formula, space group, theory, interband ε2 (3 eV), interband ε2 (5 eV)
Ca6Mg5Sn, Cmmm, DFT-r2SCAN, 6.9, 2.4